DFT results

At the r²SCAN level, the (221) surface of Mg3In5 in Cmmm (slab: large) shows an adsorption energy of OH by r2SCAN of -1.58 eV, an adsorption energy of OOH by r2SCAN of 2.82 eV and an adsorption energy of OH less that of OOH by r2SCAN of -4.407 eV.

According to harmonic phonons (r2SCAN+U, with PBEsol+U's Born charges), SnVO4 in Cmmm has a lowest optical phonon at Γ (negative if imaginary) by r2SCAN+U of 108 cm⁻¹, a highest phonon at Γ without the LO shift by r2SCAN+U of 789 cm⁻¹, a lowest phonon among the waves that double the cell (negative if imaginary) by r2SCAN+U of 78 cm⁻¹, a most imaginary phonon (negative, or 0 if there is none) by r2SCAN+U of 0 cm⁻¹, a top of the phonon spectrum by r2SCAN+U of 809 cm⁻¹ and a mean phonon frequency by r2SCAN+U of 393 cm⁻¹.